Calculated properties

trigonal HfPt3S8 (P-3m1), +3% biaxial strain parallel to (0001), zero out-of-plane strain | MACE-MPA-0+D3(BJ) (machine-learned potential) (remark: without LO-TO splitting) | highest zone-center phonon: 321 cm-1
cubic BiRhS (P2_13) | DFT-HSE06 | formation energy: -0.6 eV/atom
monoclinic PbSeSnTe (P2_1/m), +2.4% shear deformation between [100] and [010] | PET-OMat-S (machine-learned potential) | lowest optical phonon at the zone centre (negative if imaginary): -26.13 cm⁻¹
rhombohedral Be2Pb3S3Se2 (R-3m) | PET-MAD-S 1.6 (machine-learned potential) | lowest optical phonon at the zone centre (negative if imaginary): -167.2 cm⁻¹
monoclinic NbS3SeTi (Cm) | optB88-vdW | density of states within about 0.2 eV of the Fermi level: 0.472 states/eV per atom
CaH4Se2Br2 (C2/m) | DFT-PBEsol | volume: 22 Å³/atom
rhombohedral NaSe2Tl (R3m), in the unit cell of NaInSe2 | DFT-PBEsol (remark: doubtful: the gap is so narrow that the bands may be crossed or inverted) | calculated smallest direct gap: 0.076 eV
monoclinic AlBa3Pd3Si2Zn3 (Cm) | DFT-PBEsol | volume: 23 Å³/atom